First-principles data

Within DFT-PBEsol, (011)-twinned MnP-type NiSi with Ni replaced by S at the twin boundary (solute concentration per unit boundary area: 1.51 nm⁻²) (remark: not checked against measurements) is found to have a segregation energy from the same sort of site in bulk NiSi (negative if bound) (most stable site) of -0.25 eV. Within HSE06-D3(BJ)//r2SCAN+rVV10, the reaction Zn(acac)2* → Zn vacancy + Zn(acac)2(g) at a top Zn atom (originally bonded to 4 F and 1 O) on fluorinated (10$\bar{1}$0)-oriented wurtzite ZnO, fluorine areal density 11.9×10¹⁴ cm⁻² (simulation cell with a 1.34 nm² cross-section parallel to the surface) (remark: not checked against measurements; crowded by its periodic images; the surface is metastable, as it has a lower form) is found to have a desorption energy of the etch product of 2.64 eV. One HF molecule in a-SiBCN (8 at.% H, Si$_{28}$B$_{24}$N$_{54}$C$_{8}$H$_{10}$ supercell) (at the diffusion bottleneck of one supercell, ring containing 5 Si, 4 B, 1 C and 8 N, centred 1.73 Å from the nearest atom of the undistorted network, closest approach F···H 1.79 Å) was studied in r2SCAN on r2SCAN+rVV10 geometries (remark: not checked against measurements; the glass is a bond-switching model; for the intact gas, which may also react with the glass), where its barrier to permeation (highest point of the easiest path through the glass, relative to the free gas) equals -0.04 eV and its barrier to diffusion (highest point of the easiest path through the glass, relative to the lowest site) equals 0.72 eV. Within rev-vdW-DF2, SiClCH₃* → CH₃* + SiCl* on Si-terminated tetragonal MoSi₂(112) (remark: this method missed its lab check) is found to have an activation barrier from the adsorbed reactant of 1.25 eV. Within rev-vdW-DF2, the reaction CH2CC* → CHCC* + H* on Ru(10-15) is found to have a C-H distance in the transition state (breaking bond) of 1.56 Å, a magnitude of the transition state's imaginary frequency (rigid slab) of 800 cm-1, a net Bader charge on the adsorbate in the transition state of -0.87 e and a zero-point correction to the forward barrier of -0.16 eV. Within DFT-HSE06, Mg and Si co-doped wurtzite AlN (16.7% and 16.7% of cation sites, respectively) (zero stress, one Al$_{32}$Mg$_{8}$Si$_{8}$N$_{48}$ special quasirandom structure (SQS)) is found to have a static permittivity perpendicular to c (at fixed strain) of 8.05 and a static permittivity along c (at fixed strain) of 9.36. Within r2SCAN with HSE06 band edges, O-site S (S$_{\mathrm{O}}$) in PZT 50/50 in R3m, No. 160 (occupying the 9b position, with site-to-neighbor distances to 1 Ti and 1 Zr averaging 2.05 Å) (remark: a further charge may be stable) is found to have a highest stable charge of 6 e and a lowest stable charge of 0.00 e. An O atom (in CO; bonded to C) of reacted Cr(CO)6 (split into C5CrO5 (on Al and Ni) and CO (on Ni)) on pristine NiAl (110) facet (coverage = 1.08/nm2) was studied in r2SCAN on r2SCAN+rVV10 geometries (remark: other products may be lower), where its Bader charge of O (ground state) equals -1.12 e, its Bader charge of O (with the core hole, counting its charge) equals -0.71 e and its adsorbate's gain of Bader electrons with the core hole (which overstates the charge transfer) equals 1.04.